[r2SCAN] amorphous indium gallium zinc oxide with an atomic ratio of In:Ga:Zn = 1:2:1, O atom (bonded to 2 In, 1 Ga and 1 Zn; 4.00 Å from the defect) at an O vacancy holding one H (charge +1; as H on metal; the missing O was bonded to 2 In and 1 Ga; nearest metals In at 2.0 Å, In at 2.1 Å, Ga at 3.0 Å, In at 3.3 Å and Zn at 3.3 Å) (remark: such values missed their lab check; a learned potential made the glass): ¹⁷O quadrupole coupling constant (C_Q) = -3.28 MHz, asymmetry parameter η of the electric field gradient tensor = 0.68
[r2SCAN ΔSCF on HSE06 geometries] Al2O3 on InGa3Zn2O8 (both amorphous), O atom (bonded to 3 Al at 1.77 to 1.87 Å; 2.4 Å from the defect's centre; 5.3 Å into the amorphous Al2O3 from the interface) at an O vacancy (charge 0; 5.2 Å into the amorphous Al2O3 from the interface) in a stack (remark: atoms' shifts narrowly missed their lab check; one small model of the interface; includes this model's interface dipole): core-level shift (CLS) of O 1s from its mean binding energy inside the pristine (defect-free) amorphous InGa3Zn2O8 = 0.12 eV
[a collision-limit estimate on ωB97M(2)//PBE0-D3(BJ)] gas-phase reaction ZrF3 → ZrF2 + F (remark: not checked against measurements; a ground state's spin is unsure): log10 of an upper bound on the high-pressure rate constant in s⁻¹ at 200 °C = -57.0, log10 of an upper bound on the high-pressure rate constant in s⁻¹ at 300 °C = -44.1, log10 of an upper bound on the high-pressure rate constant in s⁻¹ at 400 °C = -35.0
[RPBE//rev-vdW-DF2] dissociation of adsorbed Ru(CH3CH) into Ru* and CH3CH* on Ru(10-15) (remark: this method puts whole depositions too far uphill): ΔEr (each adsorbed species calculated separately) = 0.15 eV
[PBE0-D3(BJ)//ωB97X-D3(BJ)] the gas-phase dissociation HfCp2(OMe) → HfCp(OMe) + Cp (remark: not checked against measurements): BDE at 0 K = 4.36 eV
[PBEsol] ZrSi2 (space group Cmcm), Ti on Zr's site (remark: not checked against measurements): ΔEf relative to the most stable Ti site (Zr-rich limit set by E_f = 0 for a native defect) = 0.91 eV, ΔEf relative to the most stable Ti site (Si-rich limit set by E_f = 0 for a native defect) = 0.00 eV, defect formation energy relative to the lowest-energy Ti site, with chemical potentials halfway between their extremes = 0.00 eV
[r2SCAN-D4//ωB97X-D3(BJ)] gas-phase ion-pair formation e⁻ + PGMEA → CH3CHOC(O)CH3⁺ + CH2OMe⁻ (rearranged) + e⁻, parent molecule: 1-methoxy-2-propyl acetate (remark: not checked against measurements): 0 K thermochemical threshold energy = 8.21 eV
[ωB97M-V/C-PCM//B3LYP-D4] H2SO4-facilitated water attack on cluster-modeled SiO2 (SiF3-OSiH3) with Si-O bond rupture in an aqueous medium, extra explicit H2O: 3, etchant: 1 mol/L, preassociated, mechanism: associative (remark: this method missed its lab check): free energy of the product complex with respect to the isolated reactants at 25 °C = 48.7 kJ mol⁻¹
[r2SCAN+rVV10] a shorted capacitor of tetragonal (P4mm) PbTiO3 (001) between SrO-ended SrRuO3(001) electrodes, 17 cation planes thick, ending in TiO2, cubic perovskite SrRuO3 strained to fit the film, abrupt single-domain model, with Al in place of all the outermost cations at its top interface, polarized toward the top interface, at the interface that the polarization points toward (remark: not checked against measurements): d(outermost film cations–first electrode plane) = 1.85 Å, buckling Δz of the first electrode plane = 0.06 Å, area-normalized Bader charge of the adjacent half-electrode = 1.24 e/nm², mean Bader charge q_Bader of the film's outermost O = -1.53 e, z(outermost O) − z(outermost cations) in the film (z pointing outward) = -0.04 Å
[transition-state theory on rev-vdW-DF2//r2SCAN+rVV10] pristine NiAl(110), reaction [C6H6N]* + HfCl4 → Cl* + [C6H6N]HfCl3 at a full inhibitor layer of aniline (bound by aniline → C6H6N* + ½ H2; 4.3 per nm²), less one molecule per cell,, at a gas pressure of 10 Pa, in a 0.92 nm² simulation cell (remark: not checked against measurements; from a constrained structure, not a true saddle; with estimated vibrations): kB T² d ln k/dT for the reaction from the adsorbed state at 250 °C = 0.50 eV, log10[k(250 °C)/s⁻¹] for the adsorbed precursor state reacting = 8.3, lg(k_rev/s⁻¹), T = 250 °C = 5.6, log10 of the probability of reaction per gas-surface collision at 250 °C = -4.0
[HSE06] θ-dinickel silicide, cell and coordinates from the r²SCAN meta-GGA (remark: the lattice has imaginary phonons at 295 K in one or more functionals): product of bulk resistivity and electron mean free path for current along a, with constant mean free path = 7.89 ×10⁻¹⁶ Ω m², resistivity–mean free path product for transport along c, constant-λ approximation = 8.63 ×10⁻¹⁶ Ω m², product of bulk resistivity and electron mean free path ρ0λ (constant λ, conductivity averaged over directions) = 8.12 ×10⁻¹⁶ Ω m²
[r2SCAN on HSE06 geometries] α-quartz silicon(IV) oxide (space group P3_221), technetium substitutional on silicon (Tc_Si), charge +2, spin 1/2, about C2 symmetry, nucleus: Si with 4 O at 1.58 to 1.74 Å, 3.28 Å from the atom with the most spin, mean of 2 alike: atomic spin population (Voronoi partitioning) = 0.003 electrons